r2SCAN gives the (001) face of Sc2CoSi2 in #12 (outermost layer Sc, subsurface Si) a surface energy of 1.53 J/m².